DFT results

1. MgCrSi [C2]: PBEsol d_avg (Mg site to first-shell neighbours) 2.946 Å
2. Cs2PbO3 [Cmcm, No. 63], +3% biaxial strain parallel to (001): PBEsol average electron effective mass 0.43 m0
3. TiMoCN [R3m, No. 160]: PBE unit-cell parameter a 3.039 Å, lattice constant c 15.09 Å, D_calc 7.008 g/cm3, mean nearest-neighbour (NN) spacing 2.127 Å
4. TiTaNbN3 [P3m1, No. 156]: BLYP density of states within about 0.2 eV of the Fermi energy 0.437 states/eV per atom
5. Ga5P2As2Sb [I-4m2, No. 119]: LDA single-crystal elastic constant C13 53.83 GPa, single-crystal elastic constant C33 117.7 GPa, single-crystal elastic constant C44 56.10 GPa, ν_VRH 0.249, Vickers hardness (empirical model) 6.857 GPa, longitudinal acoustic velocity (polycrystalline average) 5.150 km/s
6. rhombohedral tetraaluminium tricarbide: LDA direction-averaged hole mass m_h (harmonic mean) 0.809 m0
7. FeCoSi4 [R-3m, No. 166], ε_[1-100] = -2.4%, uniaxial: PBE density of states within about 0.2 eV of the Fermi energy 0.594 states/eV per atom
8. SrGaGeH [P3m1], +1% biaxial strain in the (10-10) plane: PET-OMat-S+D3(BJ) (machine-learned potential) cell volume per atom 19.0 Å3/atom